Crystal	System	Method	Result
ZnCoBr4	sheet	r2SCAN	largest local magnetic moment (spin contribution) 2.592 μ_B
Ni	(001) slab, 7.0 Å thick	PBE	mean density of states in a window of roughly ±0.2 eV centred on EF 1.817 states/eV per atom; spin polarization near EF -82.00 %; largest local magnetic moment (spin contribution) 0.762 μ_B